Computed values

| compound | symmetry | functional | result |
|---|---|---|---|
| ZnAl2O4 spinel | Fd-3m | r2SCAN | optical dielectric constant entering the Fröhlich polaron model 3.22; static dielectric constant used in the polaron calculation 8.6; mean longitudinal optical phonon energy ħω_LO 93 meV |
| delta-AlO₂H | Pmn2₁ | perturbation theory for the dielectric response (r²SCAN) | optical dielectric constant entering the Fröhlich polaron model 3.01 |